DFT results

With r2SCAN on r2SCAN+rVV10 geometries, we obtain for a free-standing (101) film of 6 cation layers cut from tetragonal (P42/nmc) ZrO2 (indexed on a 3.6 × 3.6 × 5.2 Å cell, bare, doped with 1 Zn for Zr and 1 O vacancy per 45 Å² cell, dopants in the second cation layer) (remark: not checked against measurements) a Zn substitution energy, wurtzite ZnO in, monoclinic ZrO2 out of 0.566 eV per Zn and a vacuum-level step change ΔΔE_vac (doped minus undoped, dopant side minus opposite side) of -0.86 eV.